According to derived from HSE06 and from r2SCAN's bands fitted to HSE06's (with spin-orbit coupling), Al₄O₉B₂ in Cmc2₁ (temperature: 300, bands: hse06, carriers: holes, doping: 19) has a calculated band gap with spin-orbit coupling of 7.19 eV.